orthorhombic NaLaHg2Ti4O12 in Imm2 | r2SCANh | computed energy band gap: 3.04 eV
monoclinic ZrNH in P21/m | HSE06 | HSE06 hole complexity factor: 1.5 | HSE06 hole effective mass along the lightest direction: 0.24 m₀ | HSE06-calculated hole mass mh along the highest-mass direction: 1.64 m₀ | minimum vertical separation between the two highest valence bands near the VBM (HSE06): 2.86 eV | assured HSE06 complexity factor for holes: 1.5 | assured hole DOS mass mdh calculated with the HSE06 hybrid functional: 0.59 m₀
monoclinic Li2Al4NbVN8 (100) surface in P21 | r2SCAN | surface energy σ: 1.84 J m⁻²
monoclinic SrAg6Al4Ge2O12 in Cm | r2SCAN, for the best-conducting or the mean polarisation | ħω at interband Im ε = 1 (best-conducting or mean polarization): 3.25 eV | energy of the lowest-lying plasmon mode for the most conducting or the mean polarization: 2.13 eV
tetragonal PdAu3H in P4/mmm, start: r²SCAN | G₀W₀@r2SCAN | excited-electron lifetime at 2 eV from one-shot GW: 14.5 fs | electron λ_inel (2 eV, G₀W₀): 18.3 nm | hot-hole lifetime at 2 eV (G0W0): 13.3 fs | inelastic mean free path (IMFP) of 2 eV holes from G₀W₀: 4.2 nm | electron λ_inel (5 eV, G₀W₀): 3.5 nm
LiCdTiNbO6 in Pc | HSE06 | ε_inf: 4.97 | lowest optical phonon frequency at Γ: 83 cm-1 | highest phonon frequency at Γ with the non-analytical term correction: 882 cm-1
cubic CdZnAl4O8 (100) surface in F-43m | r2SCAN | surface energy σ: 1.50 J m⁻²
rock salt yttrium monosulfide (100) surface in Fm-3m | r2SCAN | surface energy σ: 0.65 J m⁻²
rhombohedral LiBiS2 in R-3m | r2SCAN | cell volume per atom: 21.5 Å3/atom
Cs11BaYZr5As12 in P1 | r2SCAN | computed Kane energy EP of the lowest direct interband transition: 0.02 eV
trigonal GaAlSi2As2 in P3m1 | r2SCAN | ion-clamped dielectric constant (r²SCAN): 10.58
TlNdO3 in R-3 | HSE06+D3 (remark: 4f levels left out) | computed energy band gap: 3.04 eV